Computed values

At the r2SCAN meta-GGA level, Ge6SSe2Te3 (space group C2/m) (remark: doubtful: the gap is so narrow that the bands may be inverted) shows an electron effective mass of 0.04 m₀. According to r2SCAN meta-GGA, orthorhombic barium metasilicate (under biaxial strain of -3.6% in the (100) plane) has an electron effective mass of 0.43 m₀. At the LDA+U level, SrMoTeO6 (space group P312) (remark: doubtful) shows an electron effective mass of 1.98 m₀. According to DFT (PBEsol), ScGa3C3 (space group P63/mmc) has an electron effective mass of 0.50 m₀. According to r2SCAN+D3(BJ), CaPbTeO6 (space group P312) (in the unit cell of SrPbTeO6) has an electron effective mass of 0.42 m₀. According to DFT-LDA, InSbF6 (space group C2/m) (remark: doubtful: the cell may not be fully relaxed) has an electron effective mass of 0.49 m₀. According to BLYP+D3, LuAgS2 (space group I41md) (under 1.5 GPa) (remark: doubtful) has an electron effective mass of 0.27 m₀. At the r2SCAN meta-GGA level, La2YBiO4Te2 (space group Amm2) ([010] axis strained uniaxially by -3%) shows an electron effective mass of 0.96 m₀.